Crystal	Space group	Functional	Remark	Energy above the convex hull [meV/atom]	Density [g cm⁻³]
SrHoCuS3	Cmcm	DFT (r2SCAN)	4f levels left out	0.0	5.29